Calculated properties

compound & space group & system & theory & remark & γ_surf [J m⁻²] \\
\hline
iridium silicide Ir3Si5 & #14 & (10-1)-oriented surface & r²SCAN & - & 1.63 \\
HfPtZn2 intermetallic & #63 & (010)-oriented surface & r²SCAN & - & 1.21 \\
CeIr2B & P6222 & (11-21) surface & r²SCAN & perhaps lowered by a distortion & 1.59 \\
GdMgPd & P-62m & (10-10) surface & r²SCAN & - & 1.11 \\
Ca3Au intermetallic & #62 & (021)-oriented surface & r²SCAN & - & 0.59 \\
calcium titanium oxide CaTiO3 & #148 & (0001)-oriented surface & r²SCAN+rVV10 & - & 1.19 \\
(100) α-MnS surface & #225 & - & r²SCAN+U+rVV10 & - & 0.63 \\
Ru3Ge7 & Im-3m & (211) surface & r²SCAN & - & 1.21 \\
Zr3Si2 & P4/mbm & (221) surface & r²SCAN+rVV10 & - & 2.31 \\
magnesium chloride MgCl6 & #12 & (10-1)-oriented surface & r²SCAN+rVV10 & - & 0.22 \\
sodium niobium iodide Na2NbI6 & #148 & (0001)-oriented surface & r²SCAN+rVV10 & - & 0.10 \\
gadolinium hafnium nitride Gd2HfN3 & #164 & (10-12)-oriented surface & r²SCAN & - & 1.21 \\
TlBi2O6 & P42/mnm & (101) surface & r²SCAN & - & 0.74 \\
sodium copper tantalum selenide Na2CuTaSe4 & #111 & (110)-oriented surface & r²SCAN & - & 0.18 \\
MgCu3 intermetallic & #59 & (001)-oriented surface & r²SCAN & - & 1.21 \\
γ-Y2Si2O7 & P21/c & (100) surface & r²SCAN & perhaps lowered by a distortion & 1.23 \\